TiGe [No. 123] by HSE06 -> electronic density of states near the Fermi level (within about 0.2 eV) 0.503 states/eV per atom
Rh5Ge3 [Cmmm] by N12 -> electronic density of states near the Fermi level (within about 0.2 eV) 0.429 states/eV per atom
Al₃PAs₂ [No. 44] by r2SCAN (remark: without LO-TO splitting) -> highest-frequency Γ mode without LO–TO splitting 423 cm-1
stannite-type Cu₂ZnSnSe₄ by PBEsol -> mean κ_lat (T = 300 K) 7.951 W/(m·K), κL (⊥ c, 300 K) 8.202 W/(m·K), c-axis phonon thermal conductivity κph at T = 300 K 7.450 W/(m·K), average κL at 300 K (isotopically pure) 8.073 W/(m·K) [experiment: thermal conductivity 3.2 W/(m K) (stannite, 298 K)]